Calculations on tetragonal Cd1 Mg2 Se5 Zn2 (I$\bar{4}$m2) with MS-PBEl yield a hole mass (harmonic mean over directions) of 0.400 m_e.